First-principles data

formula, case, method, remark, result
"2×1-reconstructed Si(001) with rebonded SB steps, otherwise H-terminated", "reaction Ge2H6(g) → GeH3* + GeH3* (dissociative adsorption) at two neighbouring rebonded atoms at a step's foot (bare Ge and bare Ge), lateral cell area of 4.73 nm²", r²SCAN+rVV10, this method missed its lab check on barriers, activation energy with respect to the adsorbed reactant 0.50 eV; energy of the transition state above the separated reactants -0.01 eV; reverse reaction barrier 2.35 eV
"Si(100)-(2×1), with one H on each dimer atom", "etch step (*Si)SiF3 + H2O(g) → *SiH + SiF3(OH)(g) (H2O breaking the last Si-Si back bond; once the site has reacted with 2 HF), 1.18 nm² cell", ωB97M-V//r²SCAN+rVV10 with a CCSD(T) cluster correction, r2SCAN+rVV10 missed its lab check on barriers, "reaction barrier with respect to the adsorbed reactant 1.72 eV; ΔETS (relative to the separated reactants) 1.45 eV; reverse activation energy from the adsorbed products 2.99 eV; overall activation energy with desorption included, taken as the largest climb from any state to a later one 1.72 eV"
amorphous SiO2 with 4.1 OH per nm², "reaction O-[C5H15N2Si]* + MoCl5 → O-MoCl4* + [C5H15N2Si]Cl at a full inhibitor layer of tris(dimethylamino)(methyl)silane (bound by SiMe(NMe2)3 + H* → SiC5H15N2* + C2H7N; 1.4 per nm²), 1.45 nm² cell", optB88-vdW//r²SCAN+rVV10, "not checked against measurements; one patch of a glass that a learned potential made; the adsorbed precursor is ionized, so this holds only at about one per cell; the slab has a lower form", energy barrier with respect to the adsorbed state 2.01 eV
"Cu (111), bare", "reaction C6H9* + H2 → hexyne + H* at a full inhibitor layer of 3-hexyne (bound by hexyne → C6H9* + ½ H2; 2.7 per nm²), slab cell with a surface area of 1.48 nm²", rev-vdW-DF2//r²SCAN+rVV10, r2SCAN+rVV10 missed its lab check on layers' densities and losses; a higher saddle may lie on the way, energy barrier with respect to the adsorbed state 0.78 eV; saddle-point energy relative to the isolated reactants 0.73 eV
non-crystalline Si3N4 with surface concentrations [NH2] = 4.3 nm⁻² and [NH] = 4.3 nm⁻², "etch step (*N)2SiF2 + HF(g) → (*N)SiF3 + *NH (HF breaking the Si-N back bond, with a neighbouring group of the surface as the proton's relay; once the site has reacted with 1 HF; the site also has a dative bond to *NH), at the Si that starts bonded to F at 1.64, F at 1.68, N at 1.86, N at 1.96 and N at 1.97 Å, whose 1.86 Å bond breaks, 1.16 nm² cell", r²SCAN+rVV10, "this method missed its lab check on barriers; its edge-sharing tetrahedra may be unusually reactive; one patch of a glass that a learned potential made; one site of one small amorphous model; the surface is metastable, as it has a lower form", reaction barrier measured from the adsorbed initial state 1.29 eV; ΔETS vs. isolated reactants 0.34 eV
"amorphous SiOC (9 at.% C, no H, modeled as Si42C10O64)", "reaction Si-O + NH3 → Si-NH2 + H-O of one molecule with one Si-O bond, single typical site: bond length 1.66 Å, Si under attack with 3 O and 1 C neighbors, departing O with 2 Si neighbors and a bond angle of 129°", rev-vdW-DF2 on r²SCAN+rVV10 geometries, "barely checked against measurements; the glass is a bond-switching model; other bonds change too; probably about 0.2 eV too low, to judge by coupled cluster on molecules; includes the molecule's move from another atom, where it may react more easily", activation barrier ΔE‡ referenced to the molecule's most stable precursor state at the bond 2.06 eV
"amorphous Al2O3 with 7.2 OH per nm², carrying the product of Mo(cht)(CO)3 → Mo(cht)(CO)2* + CO", "reaction Mo(cht)(CO)2* + H2 → Mo(cht)(CO)(H2)* + CO, slab cell with a surface area of 1.11 nm²", HSE06-D3(BJ)//r²SCAN+rVV10, not checked against measurements; one patch of a glass that a learned potential made; the ligand could probably leave far faster unaided; the slab has a lower form, energy barrier with respect to the adsorbed state 1.83 eV; saddle-point energy relative to the isolated reactants 1.68 eV
otherwise clean GaN(11-20), "reaction OH* → O* + H* (decomposition of an adsorbed fragment; the group's H moves to a surface N atom that is three or more bonds from its site, and its O atom bonds to a surface Ga atom that is two bonds from its site) at two bonded surface atoms (Ga-OH and N-H), 1.14 nm² cell", rev-vdW-DF2//r²SCAN+rVV10, r2SCAN+rVV10 missed its lab check on barriers, activation barrier (from the start of the path) 1.29 eV; reverse barrier height 0.10 eV
H-terminated Ge(100)-(2×1) with one H per dimer atom, "reaction Ge-H* + SiCl4 → Ge-SiCl3* + HCl (ligand exchange on a hydrogen-ended surface), lateral cell area of 1.28 nm²", rev-vdW-DF2//r²SCAN+rVV10, not checked against measurements, "activation energy with respect to the adsorbed reactant 1.57 eV; energy of the transition state above the separated reactants 1.28 eV; reverse activation energy from the adsorbed products 1.22 eV; overall reaction barrier, maximum energy rise from any state to a subsequent state, including product desorption 1.57 eV"
"TiO2 (rutile, P4₂/mnm, clean (110) surface)", "etch step *OH + *OH → *O + H2O(g) (H2O forming from OH and a neighbouring OH; once the site has reacted with 2 HF), A = 1.15 nm² per surface cell", rev-vdW-DF2//r²SCAN+rVV10, not checked against measurements; sensitive to the slab's thickness; the initial surface may have a lower form, activation barrier 1.22 eV; reverse activation energy from the adsorbed products 0.82 eV
bare Ru(0001) facet, "reaction Co(C5H5)(CO)* → Co(C5H5)* + CO* (further dissociation; following CoCp(CO)2 → Co(C5H5)(CO)* + CO*; the grafted Co is bonded to three Ru of the surface), lateral cell area of 1.01 nm²", RPBE//r²SCAN+rVV10, not checked against measurements; a structure isn't fully relaxed; its electronic state is in doubt, activation barrier 0.33 eV; reverse reaction barrier 0.12 eV
Cu2O(100) with 5.6 bridging OH per nm² (a model of copper's native oxide), "reaction AcOH → OAc* + H* (by O-H scission; AcOH = acetic acid), 1.43 nm² cell", rev-vdW-DF2//r²SCAN+rVV10, r2SCAN+rVV10 missed its lab check on barriers, energy barrier with respect to the adsorbed state 0.48 eV; saddle-point energy relative to the isolated reactants -0.31 eV